DFT results

| compound | symmetry | case | functional | remark | result | observed |
|---|---|---|---|---|---|---|
| ordered In$_{0.5}$Ga$_{0.5}$As | Pmm2 | - | HISS | - | theoretical widest gap near the Fermi level 1.111 eV; theoretical gap between filled and empty levels 1.111 eV | In0.5Ga0.5As (alloy): band gap = 0.8 eV (polycrystal, 100 K, direct, n = 5e16 to 2.5e18 cm-3, photoconductivity) |
| Na$_2$SrSnI$_6$ | R3 | chlorine replacing iodine (site 1 of 2), 1 of 18 replaced | DFT-r2SCAN | - | theoretical widest gap near the Fermi level 3.292 eV; theoretical gap between filled and empty levels 3.292 eV | - |
| chalcopyrite AgInTe$_2$ | - | - | DFT-HSE06 | - | theoretical widest gap near the Fermi level 0.949 eV; theoretical gap between filled and empty levels 0.949 eV | band gap = 0.99 eV (300 K, indirect, absorption) |
| AlICl$_6$ | P2$_1$ | tellurium replacing iodine, 1 of 6 replaced | HSE06+D3(BJ) | - | theoretical widest gap near the Fermi level 1.994 eV; theoretical gap between filled and empty levels 1.994 eV; net spin moment of the cell 1 μB; largest spin moment on one atom 0.347 μB | - |
| BaAl$_4$Se$_7$ | Pc | neutral aluminum vacancy (site 1 of 4), 24-atom simulation cell | DFT-HSE06 | - | theoretical widest gap near the Fermi level 1.344 eV; theoretical gap between filled and empty levels 1.069 eV; net spin moment of the cell 1 μB; largest spin moment on one atom 0.440 μB | - |
| wurtzite BP | P6$_3$mc | gold replacing boron, 1 of 36 replaced | DFT-HSE06 | - | theoretical widest gap near the Fermi level 0.675 eV; theoretical gap between filled and empty levels 0.000 eV | undoped BP (zinc blende, F-43m): band gap = 2.0 eV |
| Mg$_2$V$_2$O$_7$ | C2/c | calcium replacing magnesium, 1 of 8 replaced | DD-r2SCANH | - | theoretical widest gap near the Fermi level 6.160 eV; theoretical gap between filled and empty levels 6.160 eV | - |
| beta-K2SO4-type Ba$_2$SiO$_4$ | - | - | DFT-HSE06 | - | theoretical widest gap near the Fermi level 6.457 eV; theoretical gap between filled and empty levels 6.457 eV | - |
| GaAlBP3 | P3m1 | - | HSEsol | - | theoretical widest gap near the Fermi level 1.577 eV; theoretical gap between filled and empty levels 1.577 eV | - |
| Fr$_4$TiSe$_4$ | I$\bar{4}$2m | neutral francium vacancy, 36-atom simulation cell | DFT-r2SCAN | - | theoretical widest gap near the Fermi level 2.433 eV; theoretical gap between filled and empty levels 0.000 eV | - |
| chalcopyrite CuGaTe$_2$ | I$\bar{4}$2d | - | DFT-PBEsol | - | theoretical widest gap near the Fermi level 0.351 eV; theoretical gap between filled and empty levels 0.351 eV | band gap = 1.24 eV (chalcopyrite, direct) |
| Cs$_3$PdH$_5$ | P4/mbm | - | r2SCAN50 | - | theoretical widest gap near the Fermi level 5.572 eV; theoretical gap between filled and empty levels 5.572 eV | - |
| Hf$_2$N$_2$O | I4/mmm | phosphorus replacing nitrogen, 1 of 10 replaced | TM | - | theoretical widest gap near the Fermi level 1.483 eV; theoretical gap between filled and empty levels 1.483 eV | - |
| LiSrBO$_3$ | P2$_1$/c | gallium replacing boron, 1 of 4 replaced | DD-PBE0 | - | theoretical widest gap near the Fermi level 7.050 eV; theoretical gap between filled and empty levels 7.050 eV | LiSrBO3 (P21/c): optical gap = 5.81 eV (powder, Gd-doped phosphor study, sol-gel, diffuse reflectance) |
| YCo3O6 | C2/m | Mn substituting for Co (site 1 of 2), 1 in 9 | r2SCAN+rVV10 | doubtful: the cell isn't fully relaxed | theoretical widest gap near the Fermi level 0.699 eV; theoretical gap between filled and empty levels 0.699 eV | - |
| Si5GeSn4 | I-4m2 | B substituting for Si (site 3 of 3), 1 in 15 | DFT (LDA) | - | theoretical widest gap near the Fermi level 0.322 eV; theoretical gap between filled and empty levels 0.000 eV | - |